First-principles data

[r²SCAN] Ti4PN2S (P-6m2): nearest neighbours (Ti–N) = 2.12 Å, nearest neighbours (Ti–P) = 2.50 Å, nearest neighbours (Ti–S) = 2.50 Å
[r²SCAN] V2MoRu3 (P4/mmm): nearest neighbours (V–Ru) = 2.50 Å, nearest neighbours (Mo–Ru) = 2.81 Å
[r²SCAN] KBaPb4 (F-43m): nearest neighbours (Pb–Pb) = 3.33 Å, nearest neighbours (Ba–Pb) = 3.93 Å, nearest neighbours (K–Pb) = 3.93 Å
[r²SCAN] cubic CsNa₄Cu₃F₁₂ (Im3̄): nearest neighbours (Cu–F) = 1.84 Å, nearest neighbours (Na–F) = 2.29 Å, nearest neighbours (Cs–F) = 3.05 Å
[r2SCAN+U+rVV10] triclinic Ni(NO₃)₂·4H₂O (P1̄): nearest neighbours (H–O) = 0.97 Å, nearest neighbours (N–O) = 1.23 Å, nearest neighbours (Ni–O) = 2.04 Å
[r2SCAN+U+rVV10] monoclinic InCrF₆ (C2/m): nearest neighbours (Cr–F) = 1.90 Å, nearest neighbours (In–F) = 2.06 Å
[r2SCAN+U] SrFe2IrO6(O2) (P-1): nearest neighbours (O–O) = 1.47 Å, nearest neighbours (Fe–O) = 1.91 Å, nearest neighbours (Ir–O) = 1.91 Å, nearest neighbours (Sr–O) = 2.47 Å
[r²SCAN] tetragonal Ti₄CoSb₂ (I4/mcm): nearest neighbours (Co–Co) = 2.42 Å, nearest neighbours (Ti–Co) = 2.52 Å, nearest neighbours (Ti–Sb) = 2.83 Å
[r2SCAN+rVV10] C11H14OS (P-1): nearest neighbours (C–H) = 1.08 Å, nearest neighbours (C–O) = 1.22 Å, nearest neighbours (C–C) = 1.39 Å, nearest neighbours (C–S) = 1.76 Å
[r²SCAN] cubic ZrCu₄Ga (F4̄3m): nearest neighbours (Cu–Cu) = 2.44 Å, nearest neighbours (Cu–Ga) = 2.86 Å, nearest neighbours (Zr–Cu) = 2.86 Å
[r²SCAN] Pu2C3-type Ce₂C₃: nearest neighbours (C–C) = 1.37 Å, nearest neighbours (Ce–C) = 2.54 Å
[r2SCAN+U] Ca2Mo3O8 (P-1): nearest neighbours (Mo–O) = 1.92 Å, nearest neighbours (Ca–O) = 2.32 Å
[r²SCAN] orthorhombic Sc₄InGa₃ (Pmm2): nearest neighbours (Ga–Ga) = 2.56 Å, nearest neighbours (In–Ga) = 2.68 Å, nearest neighbours (Sc–Ga) = 2.82 Å
[r²SCAN] Zr3PdAl3Si2 (P-62m): nearest neighbours (Pd–Al) = 2.56 Å, nearest neighbours (Al–Si) = 2.58 Å, nearest neighbours (Zr–Si) = 2.80 Å
[r²SCAN] tetragonal YNi₂As₂ (I4/mmm): nearest neighbours (Ni–As) = 2.33 Å, nearest neighbours (Y–As) = 3.11 Å
[r²SCAN] monoclinic Ba₂RhNpS₆ (C2/m): nearest neighbours (Rh–S) = 2.37 Å, nearest neighbours (Np–S) = 2.56 Å, nearest neighbours (Ba–S) = 3.17 Å